Simulation summary

orthorhombic lithium bismuth antimonide (Li9Bi2Sb) [Immm]
functional: LAK
remark: doubtful: it includes the strain energy of another functional's geometry
energy of mixing from Li3Sb and Li3Bi in the Fm-3m structure: 1.985 meV/atom

orthorhombic lithium bismuth antimonide (Li9BiSb2) [Immm]
functional: revPBE
remark: doubtful: it includes the strain energy of another functional's geometry
energy of mixing from Li3Sb and Li3Bi in the Fm-3m structure: 1.519 meV/atom